DFT results

ordered Ta0.125Nb0.875 (No. 139), (104) facet | DFT-r2SCAN | surface energy per unit area: 2.57 J m-2
CdZn2S3 (Cc) | r2SCAN+rVV10 | volume per atom: 21.1 Å^3/atom
O5Y2Zr (No. 63) | DFT-HSE06 | calculated lowest direct bandgap: 5.94 eV
Al3TcZr2 (No. 194) | DFT-r2SCAN | volume per atom: 17.4 Å^3/atom
sulphotsumoite (Bi3STe2), Zn_i defect | a hydrogen-like model (on r2SCAN+rVV10's band mass) (remark: a hydrogen-like estimate) | depth of the defect donor level from the conduction band edge (HSE06 hybrid functional): 0.00 eV | HSE06 trap depth of the deepest defect level, relative to the nearest band edge: 0.00 eV
AsCr7Mg16N24 (No. 6) | DFT-r2SCAN | E_form: -0.83 eV/atom
half-Heusler BiPtY, (331) facet | r2SCAN+rVV10 | surface energy per unit area: 1.45 J m-2
MgO6PdSm2 (No. 14), Li_Mg defect | r2SCAN, against HSE06's band edges (remark: 4f levels left out) | EA − EV: 0.42 eV | deepest defect level measured from the nearest band edge: 0.42 eV
Ge3Ni12V (No. 123) | DFT-r2SCAN | total magnetic moment per atom: 0.00 μ_B/atom
ordered InAs0.75P0.25 (No. 25), Ga_i defect | a hydrogen-like model (on r2SCAN+rVV10's band mass) (remark: a hydrogen-like estimate) | depth of the defect donor level from the conduction band edge (HSE06 hybrid functional): 0.00 eV
C2NZr3 (No. 71), (010) facet | DFT-r2SCAN | E_vac − EF: 3.08 eV
NbPSc (No. 62), (210) facet | DFT (LDA) | surface energy per unit area: 2.06 J m-2
Au5GaZn (No. 63) | DFT-r2SCAN | volume per atom: 17.3 Å^3/atom
Mg8PrZn4 (No. 139), (411) facet | DFT-r2SCAN | surface energy per unit area: 1.04 J m-2
Br8SnTl6 (No. 225), (110) facet | r2SCAN+rVV10 | surface energy per unit area: 0.22 J m-2
CeAl2Ge2 (P-3m1) | DFT-r2SCAN | density ρ: 5.12 g/cc | decomposition energy ΔEd (compound minus competing phases): -33 meV atom⁻¹ | cohesive energy per atom: 4.29 eV/atom | total DOS at the Fermi energy: 0.44 per eV per atom
ScSe3 (No. 11) | DFT-HSE06 | calculated band gap: 0.00 eV
AlCuSSe (No. 24) | the study of doping limits (r2SCAN, against HSE06's band edges) | n-type doping limit below the CBM: 1.22 eV | EF − EV at the p-type doping limit: -0.14 eV
Te3Zr (No. 11), element: Te | r2SCAN, initial state alone | mean initial-state EB(Te 3d5/2): 571.74 eV | range of initial-state Te 3d5/2 binding energies across sites: 0.39 eV
epsilon-Ag2O11V4, (100) facet | DFT-r2SCAN | valence band maximum below the vacuum level: 6.65 eV
MnO6Sn2Zn (No. 146) | DFT-HSE06 | E_form: -1.67 eV/atom
F6HfRb2 (No. 164) | DFT-r2SCAN | depth of the hole polaron level: 4.92 eV | EST (hole): 1.916 eV
NASICON-type CsHf2O12P3 | DFT-r2SCAN | total magnetic moment per atom: 0.00 μ_B/atom
Pd2Y3 (No. 148) | DFT-r2SCAN | E_form: -0.73 eV/atom